{"compound": "rhombohedral TlDySe₂", "space_group": "R3̄m", "method": "HSE06", "remark": "4f levels left out", "calculated energy gap [eV]": 1.68}
{"compound": "rhombohedral CsK₄CuSb₂", "space_group": "R3̄m", "system": "non-spin-polarized", "method": "r2SCAN+rVV10", "formation energy from the elements [eV atom⁻¹]": -0.50}